Computed values

RbAuNpS3 (#63); r2SCAN+rVV10; local magnetic moment on Au -0.04 Bohr magnetons; local magnetic moment on Np 2.99 Bohr magnetons
Pd2Te3Se (C2/m); r2SCAN+rVV10; absorptive part of the interband relative permittivity at 0.5 eV 27; absorptive part of the interband relative permittivity at 0.75 eV 29; absorptive part of the interband relative permittivity at 1 eV 27; absorptive part of the interband relative permittivity at 1.25 eV 28; absorptive part of the interband relative permittivity at 1.5 eV 28; absorptive part of the interband relative permittivity at 2 eV 24
La8P3SeS4 (#166); r2SCAN+rVV10; absorptive part of the interband relative permittivity at 0.5 eV 12; absorptive part of the interband relative permittivity at 0.75 eV 3.0; absorptive part of the interband relative permittivity at 1 eV 1.1; absorptive part of the interband relative permittivity at 1.25 eV 0.70; absorptive part of the interband relative permittivity at 1.5 eV 0.54; absorptive part of the interband relative permittivity at 2 eV 0.93
U2PtC2 (#139); r2SCAN; plasma frequency 3.12 eV; root-mean-square Fermi velocity 3.07 ×10⁵ m/s; figure of merit ρ0λ 18.3 ×10⁻¹⁶ Ω m²; ħω_p,min 1.58 eV; highest plasma frequency ωp in any direction 3.65 eV; ρλ along the most favorable axis 13.9 ×10⁻¹⁶ Ω m²